DFT results

Crystal & Case & Method & Remark & Result \\
\hline
the gas-phase reaction Mo(CO)5 + Si(OH)(NH2)3 → MoH(OSi(NH2)3)(CO)5 & second reactant: a molecular model of a silanol on nitride; surface modeled: silicon nitride & PBE0-D3(BJ)//ωB97X-D3(BJ) & not checked against measurements; the pair has a much lower bound form, so the molecule may stay on the site instead; the product's new H bridges the metal and a ligand's carbon & heat of reaction ΔH at 298 K 36.3 kJ/mol \\
gas-phase reaction AlH2(Me-amd) → AlH(Me-amd) + H & Me-amd: N,N'-dimethylacetamidinate & CCSD(T)//PBE0-D3(BJ) & not checked against measurements & ΔH_rxn at 298 K 365.9 kJ/mol \\
gas-phase reaction Hf(CH3O)(MeCp)2(CH3) → Hf(CH3O)(MeCp)2 + CH3 & - & ωB97M-V//PBE0-D3(BJ) & not checked against measurements & ΔH_rxn at 298 K 280.3 kJ/mol \\
gas-phase reaction cyclo[C(CHCH3)CHCHCHCH] → cyclo[C(CHCH2)CHCHCHCH] + H & - & RPBE//PBE0-D3(BJ) & - & ΔH_rxn at 298 K 308.6 kJ/mol \\
the gas-phase reaction AlH3 → AlH + H2 & - & ωB97M-V//PBE0-D3(BJ) & this method missed its lab check & ΔH_rxn at 298 K 120.3 kJ/mol \\
gas-phase reaction CoCp(CO) + SiH3OH → CoH(OSiH3)Cp(CO) & second reactant: a molecular model of a lone silanol, in its smallest model; surface modeled: silica & ωB97M-V//ωB97X-D3(BJ) & not checked against measurements & heat of reaction ΔH at 298 K 26.1 kJ/mol; ΔG_rxn (100 °C, 1 bar) 96.9 kJ/mol; ΔG_rxn (200 °C, 1 bar) 116.5 kJ/mol; ΔG_rxn (300 °C, 1 bar) 136.0 kJ/mol; ΔG_rxn (400 °C, 1 bar) 155.4 kJ/mol \\
the gas-phase reaction Cd(NEtMe)2 → CdH(NEtMe) + MeN=CHMe & - & PBE0-D3(BJ) & not checked against measurements & heat of reaction at 298 K (ΔH, negative if exothermic) 54.4 kJ/mol; ΔS(298 K, 1 bar) for the reaction 169 J/(mol K) \\
gas-phase reaction Hf(CH3O)3Cp + Si(OH)(NH2)3 → Hf(OSi(NH2)3)(CH3O)3 + CpH & second reactant: a molecular model of a silanol on nitride; surface modeled: silicon nitride & r2SCAN-D4//ωB97X-D3(BJ) & not checked against measurements; the new group bends back onto the metal, which a surface may not allow & heat of reaction ΔH at 298 K -23.2 kJ/mol \\
the gas-phase reaction Y(NEt2)3 + H2O → Y(NEt2)2(OH) + HNEt2 & - & ωB97M-V//PBE0-D3(BJ) & not checked against measurements & heat of reaction at 298 K (ΔH, negative if exothermic) -67.4 kJ/mol; ΔG (298 K, 1 bar) -84 kJ/mol; ΔG (500 K, 1 bar) -97 kJ/mol; ΔG (700 K, 1 bar) -110 kJ/mol \\
the gas-phase protolysis MoO2Cl2 + (CH3)2NNH2 → MoO2(CH3N(CH3)NH)Cl + HCl & - & CCSD(T)//ωB97X-D3(BJ) & the same calculation in ωB97M-V missed its lab check on transition metals' reaction enthalpies & heat of reaction ΔH at 298 K -10.1 kJ/mol \\
gas-phase ligand exchange MoO2Cl2 + Al(N(CH3)2)3 → MoO2(N(CH3)2)Cl + Al(N(CH3)2)2Cl & - & r2SCAN-D4//ωB97X-D3(BJ) & not checked against measurements & heat of reaction ΔH at 298 K -72.9 kJ/mol \\
the gas-phase reaction AlH2(OSiMe3) → AlH + SiMe3(OH) & - & PBE0-D3(BJ) & not checked against measurements & heat of reaction at 298 K (ΔH, negative if exothermic) 271.7 kJ/mol; ΔS(298 K, 1 bar) for the reaction 123 J/(mol K) \\